DFT results

* Ag1 Au3 S4 Sn2 Te2 (P1, triclinic): PET-OMAD-S+D3(BJ) (machine-learned potential) (remark: doubtful: the cell and its end members may not have kept one structure) mixing energy relative to Ag₂SnS₂Te and Au₂SnS₂Te in the Cmc21 structure 14.65 meV per atom